formula  symmetry  functional  remark  highest optical phonon frequency at Γ [1/cm]
Sn₂NaAgF₆  R3  DFT-r2SCAN  without LO-TO splitting  451
BaAl₂SiSn  P3m1  DFT-HSE06  without LO-TO splitting  317